DFT results

Q: What does r²SCAN give for As1 K1 Se2 (Cc)?
A: The r2SCAN electronic dielectric constant is 5.14.

Task: estimate the r²SCAN result for stannite copper zinc silicon sulfide.
Answer: r2SCAN electronic dielectric constant 6.77

Task: estimate the r²SCAN result for lithium hexafluoroniobate (LiNbF6) (R-3).
Answer: r2SCAN electronic dielectric constant 2.30

Q: What does r²SCAN give for Ho3GaO6 (holmium gallium oxide) (Cmc21)?
A: The r2SCAN electronic dielectric constant is 3.87.

Task: estimate the r²SCAN result for BaO3 (barium oxide) (Aea2).
Answer: r2SCAN electronic dielectric constant 2.98

Task: estimate the r²SCAN result for MgInBr3 (magnesium indium bromide) (Pnma).
Answer: r2SCAN electronic dielectric constant 4.53

Q: What does r²SCAN give for LiAgTiF6 (lithium silver titanium fluoride) (P321)?
A: The r2SCAN electronic dielectric constant is 2.66.

Task: estimate the r²SCAN result for BiTaO4 (P-1).
Answer: r2SCAN electronic dielectric constant 5.68

Q: What does r²SCAN give for CuHg2AlSe4 (I-4)?
A: The r2SCAN electronic dielectric constant is 11.41.

Q: What does r²SCAN give for BaZn(CN2)2 (Pbca)?
A: The r2SCAN electronic dielectric constant is 3.45.

Q: What does r²SCAN give for Ag2 S4 Si1 Sr1 (I222)?
A: The r2SCAN electronic dielectric constant is 5.74.

Q: What does r²SCAN give for basic lead chromate (Pb2CrO5) (C2/m)?
A: The r2SCAN electronic dielectric constant is 4.92.